First-principles data

Ti5Cl4 (P3m1, no. 156) by r2SCAN+D4 -> maximum on-site magnetic moment 0.22 Bohr magnetons, magnetization 0.02 T, modulus of the electron spin polarization P(EF) 23 %, energy advantage of parallel spin alignment over the best alternative arrangement 0.0 meV per magnetic atom
SrCrC3I4 (C2/m) by r2SCAN+rVV10 -> maximum on-site magnetic moment 3.76 Bohr magnetons, magnetization 0.00 T, energy advantage of parallel spin alignment over the best alternative arrangement -4 meV per magnetic atom